Task: estimate the HISS result for the (010) surface of SrZrSe3 [Pnma] (7.9 Å film).
Answer: theoretical smallest direct gap 2.477 eV

Q: What does r2SCAN meta-GGA give for the (001) facet of cubic dizirconium carbide (4.7 Å film) (remark: doubtful: the gap is so narrow that the bands may be crossed or inverted)?
A: The theoretical smallest direct gap is 0.131 eV.

Task: estimate the DFT-LDA result for the (001) facet of CdCl2OPb [P2_1/c] (8.9 Å film).
Answer: theoretical smallest direct gap 2.280 eV

Q: What does HSE06 hybrid DFT give for the (010) facet of Ag2CdGeSe3Te [Cm] (16.8 Å film)?
A: The theoretical smallest direct gap is 1.451 eV.

Task: estimate the HSEsol result for the (100) facet of SSeTeZn3 [Imm2] (10.1 Å film).
Answer: theoretical smallest direct gap 2.329 eV

Task: estimate the r2SCAN+D3(BJ) result for the (100) facet of CdCl4K2 [C2/m] (5.7 Å film).
Answer: theoretical smallest direct gap 4.550 eV

When In2S3 (β, I41/amd) is measured, the smallest direct gap is 2.03 eV (300 K, optical).
Q: What does TPSS give for ε-indium sulphide?
A: The theoretical smallest direct gap is 0.944 eV.

Q: What does DFT (PBEsol) give for the (11-20) facet of CaMg5P4 [P-3m1] (4.2 Å film)?
A: The theoretical smallest direct gap is 1.340 eV.

Q: What does HSE12 give for the (100) surface of Al3PAs2 [I-4m2] (4.0 Å film)?
A: The theoretical smallest direct gap is 3.178 eV.

In experiments on bulk Sb2S3 (Pnma), the smallest direct gap is 1.72 eV (single crystal, optical absorption).
Task: estimate the HSE06+D3 result for a sheet of antimony(III) sulfide [P2_1/c] (4 layers).
Answer: theoretical smallest direct gap 2.675 eV

Task: estimate the r2SCAN+rVV10 result for CdClO2Sb [P2_1/m].
Answer: theoretical smallest direct gap 3.000 eV

Task: estimate the DFT-LDA result for the (11-20) facet of Al2AsBP2 [P3m1] (9.2 Å film).
Answer: theoretical smallest direct gap 0.746 eV